First-principles data

rev-vdW-DF2 predicts that an ordered monolayer of the phosphonic acid C11H26NO3P (R-PO(OH)2 → RPO3H* + ½ H2, R = 11-aminoundecyl) on bare Pt(111) (3.75 molecules per nm², 1 per cell) (remark: this kind of calculation missed its lab check) has a monolayer thickness (from the uncoated surface's top atom to the molecules', not counting H) of 12.7 Å.
rev-vdW-DF2 predicts that an ordered monolayer of the carboxylic acid C7H5F9O2 (R-COOH → RCOO* + H*, R = 1H,1H,2H,2H-perfluorohexyl, H* on a surface anion) on pristine AlN(10-10) (3.24 molecules/nm², 1 per cell) (remark: this kind of calculation missed its lab check) has a monolayer thickness (from the uncoated surface's top atom to the molecules', not counting H) of 8.8 Å.
rev-vdW-DF2 predicts that an ordered monolayer of the phosphonic acid C10H6F17O3P (R-PO(OH)2 → RPO3H* + H*, R = 1H,1H,2H,2H-perfluorodecyl, H* on a surface anion) on pristine MgO(100) (2.84 molecules/nm², 1 per cell) (remark: this kind of calculation missed its lab check) has a monolayer thickness (from the uncoated surface's top atom to the molecules', not counting H) of 13.6 Å.
rev-vdW-DF2 predicts that an ordered monolayer of the thiol C2H6S (R-SH → RS* + H*, R = ethyl, H* on a surface anion) on bare rutile TiO2(110) (2.61 molecules/nm², 1 per cell) (remark: this kind of calculation missed its lab check; sensitive to the slab's thickness; protons moved, so the layer isn't quite the equation's product) has a monolayer thickness (from the uncoated surface's top atom to the molecules', not counting H) of 2.5 Å.
rev-vdW-DF2 gives an ordered monolayer of the carboxylic acid C7H5F9O2 (R-COOH → RCOO* + ½ H2, R = 1H,1H,2H,2H-perfluorohexyl) on unmodified tungsten (110) (2.36 molecules/nm², 1 per cell) (remark: this kind of calculation missed its lab check; a carboxylate has bent over, and binds through its carbon too) a monolayer thickness (from the uncoated surface's top atom to the molecules', not counting H) of 7.4 Å.
rev-vdW-DF2 predicts that an ordered monolayer of the phosphonic acid C12H27O3P (R-PO(OH)2 → RPO3* + H2, R = dodecyl) on unmodified aluminum (111) (4.15 molecules/nm², 2 per cell) (remark: this kind of calculation missed its lab check) has a monolayer thickness (from the uncoated surface's top atom to the molecules', not counting H) of 14.1 Å.
rev-vdW-DF2 gives an ordered monolayer of the phosphonic acid C7H9O3P (R-PO(OH)2 → RPO3H* + ½ H2, R = benzyl) on unmodified ruthenium (0001) (3.17 molecules/nm², 1 per cell) (remark: this kind of calculation missed its lab check) a monolayer thickness (from the uncoated surface's top atom to the molecules', not counting H) of 6.8 Å.